Simulation summary

PBEsol gives AlScN2 [R-3m] (remark: without LO-TO splitting) a top optical phonon of 681 cm⁻¹.
PET-MAD-S 1.6 (machine-learned potential) gives Nb2TaSi3C6 [P3m1] (remark: without LO-TO splitting) a top optical phonon of 858 cm⁻¹.